Task: estimate the DFT-PBEsol result for Si7C (C2/m) (ε_biax = +2.25% in the (001) plane).
Answer: density of states within about 0.4 eV of the Fermi level 0.104 states/eV per atom, energy relative to the unstrained cell 11.76 meV/atom and mean in-plane stress, positive in tension 4.738 GPa

Experimentally, Fe (Im-3m) has a saturation moment per atom of 2.22 μB (ground state).
Task: estimate the revPBE result for bcc elemental iron (Im-3m).
Answer: net moment 2.16 μB per atom

Task: estimate the DFT-r2SCAN result for ScCu2InO4 (C2/m) (-0.75% uniaxial strain along [001]).
Answer: calculated band gap 1.51 eV

Q: What does vdW-DF-C09 give for titanium tantalum tin telluride (TiTaSnTe6) (P3m1) (under 4 GPa)?
A: The density of states within about 0.2 eV of the Fermi level is 0.597 states/eV per atom.

Task: estimate the PW91 result for erbium monoarsenide (Fm-3m).
Answer: net moment 1.41 μB per atom

Task: estimate the DFT (LDA) result for cubic perovskite lead(II) zirconate.
Answer: mean electron mass 0.27 electron masses

Q: What does DFT-r2SCAN give for tungsten cobalt nickel silicide (W2CoNiSi2) (R-3m)?
A: The net moment is 0.27 μB per atom.

Q: What does DFT-PBEsol give for V6BC3 (Amm2)?
A: The volume is 9.1 Å³ per atom.

Task: estimate the PET-OMat-S (machine-learned potential) result for Ge2Bi2Te5 (Cm).
Answer: volume 34.2 Å³ per atom

Q: What does DFT-PBEsol give for CaCoNiAs2 (I-4m2)?
A: The volume is 15.9 Å³ per atom.

Task: estimate the PW91 result for BaSnNb2O6 (P4/mmm) (-3% biaxial strain in the (001) plane).
Answer: calculated band gap 0.00 eV

Task: estimate the DFT-r2SCAN result for tetragonal lanthanum oxide chloride (P4/nmm).
Answer: calculated band gap 4.97 eV

Q: What does DFT (LDA) give for SiCO4 (C2) (remark: doubtful)?
A: The hole mass (harmonic mean over directions) is 5.577 m_e.

Q: What does DFT (LDA) give for bismuth ruthenium iron oxide (Bi2RuFeO6) (R3) (-3% axial strain in the [0001] direction)?
A: The calculated band gap is 0.00 eV.

Q: What does Stillinger-Weber (force field) give for zinc-blende ZnSe (ε_biax = -1.5% in the (001) plane)?
A: The lowest optical phonon at the zone centre (negative if imaginary) is 339.2 cm⁻¹.

Task: estimate the DFT-PBEsol result for double perovskite dicesium sodium yttrium hexachloride.
Answer: calculated band gap 5.04 eV